First-principles data

ordered HfSe0.75S0.25Te in Cm
functional: HSE06+D3(BJ)
remark: doubtful: it includes the strain energy of another functional's geometry
ΔH_mix relative to HfSTe (P2/m) and HfSeTe (P2/m): 1.420 meV per atom